{"compound": "YSc2InC", "space_group": "P4/mmm", "method": "r2SCAN-L", "E_form [eV atom⁻¹]": -0.7}
{"compound": "orthorhombic Y3NbO7", "space_group": "No. 62", "system": "on the lattice of La3NbO7", "method": "vdW-DF", "calculated lowest direct bandgap [eV]": 2.884}